Computed values

## Rb6Na4Tl13 (Im-3)
r2SCAN+rVV10 results
shear modulus: 9 GPa
elastic modulus (E): 24 GPa

## cubic double perovskite MgO6Sr2W
r²SCAN results
shear modulus: 93.5 GPa
elastic modulus (E): 231 GPa

## C4Hf6Pt (Cmcm)
r²SCAN results
calculated band gap: 0.00 eV

## Ge26KTe27 (Fm-3m), treated as non-magnetic
HSEsol results
calculated density: 6.33 g/cc

## Eu3InO (Pm-3m), (100) surface
r²SCAN results
r2SCAN E_ads(NH3, molecular): -0.56 eV

## HfOZr4 (C2/c)
r²SCAN results
calculated density: 7.85 g/cc
energy relative to competing phases: 24 meV per atom
atomization energy per atom: 6.33 eV atom⁻¹
D(EF): 0.49 per eV per atom

## MoRh2 (Pnma), (100) surface
r²SCAN results
vacuum work function: 4.69 eV

## HfSSe2 (P2_1/m)
r2SCAN+rVV10, harmonic results
min ω_opt(Γ) (r2SCAN, < 0 if imaginary): -7 cm-1
highest Γ-point phonon frequency without LO-TO splitting (r2SCAN): 332 cm-1
lowest phonon frequency at cell-doubling wave vectors from r2SCAN (negative values denote imaginary modes): -8 cm-1
upper limit of the r2SCAN phonon spectrum: 344 cm-1

## Hf2Si2Ta (211) (P4/mbm)
r²SCAN results
vacuum work function: 4.07 eV

## Ru2Ge3 (P-4c2), interstitial Ag
r²SCAN results
remark: may include the filling of a band
Ag binding energy (one added atom): -3.09 eV

## Ba2NiO6W (100) (Fm-3m), on: cation
r2SCAN+U results
NH3 adsorption energy at a metal or metalloid cation site: -0.86 eV

## N2Zr3 (R-3c)
r²SCAN results
atomic volume: 14.5 Å³/atom

## covellite CuS
r²SCAN results
net spin moment: 0.00 μ_B/atom

## CuGaMg2S4 (211) (I-42m)
r²SCAN results
γ_surf: 0.74 J/m²

## BiNbTi2 (P4/mmm)
PBEsol results
formation energy: -0.18 eV atom⁻¹

## Ce3Pd6Sb5 (Pmmn)
r²SCAN results
calculated density: 9.00 g/cc
energy relative to competing phases: -16 meV per atom
atomization energy per atom: 4.46 eV atom⁻¹
D(EF): 0.56 per eV per atom

## IrMg8O32Sc15 (R-3m)
r2SCAN0 results
atomic volume: 11.7 Å³/atom

## AlCrMgS4 (Imma)
r2SCAN+rVV10 results
formation energy: -1.33 eV atom⁻¹

## Co17FeNd2Si8 (Fmmm)
r²SCAN results
shear modulus: 77 GPa
elastic modulus (E): 204 GPa

## Ca4O11Ti4 (1-10) (P1)
r²SCAN results
γ_surf: 1.16 J/m²

## Pa2CCl2 (R-3m)
r2SCAN+D4 results
net spin moment: 0.00 μ_B/atom

## Ba3Sn2 (R-3)
r2SCAN+rVV10 results
atomic volume: 44.2 Å³/atom

## C3Hf4Pb (P6_3/mmc)
r²SCAN results
calculated density: 13.10 g/cc
energy relative to competing phases: 3 meV per atom
atomization energy per atom: 7.31 eV atom⁻¹
D(EF): 0.25 per eV per atom

## AgCdGaTe3 (Cm)
HSE06 results
calculated band gap: 0.74 eV

## Fe3Ga2Mn3 (Pmmm)
r²SCAN results
maximum local magnetic moment: 3.41 μ_B
magnetisation μ0M: 0.00 T
absolute spin polarisation at the Fermi level: 0.00 %
magnetic energy difference ΔE = E_other − EFM (lowest-energy other order): -14 meV per magnetic atom

## B2TaW (Amm2)
RPA on RPBE's orbitals, for r2SCAN's lowest face results
RPA surface energy: 3.07 J/m²

## HgGeTe (P3m1), (11-20) surface
r2SCAN+rVV10 results
γ_surf: 0.38 J/m²

## Na2O3V (C2/m)
HSE06 results
calculated band gap: 2.99 eV

## KTe6Zr2 (Amm2)
r2SCAN+rVV10 results
formation energy: -0.97 eV atom⁻¹

## Co2DyGe2 (I4/mmm)
r²SCAN results
calculated density: 9.01 g/cc
energy relative to competing phases: -66 meV per atom
D(EF): 0.49 per eV per atom

## MgSnP2 (I-42d), (102) surface
r2SCAN+rVV10 results
γ_surf: 0.94 J/m²

## K2Sn2Se3 (I213)
r2SCAN+rVV10 results
net spin moment: 0.00 μ_B/atom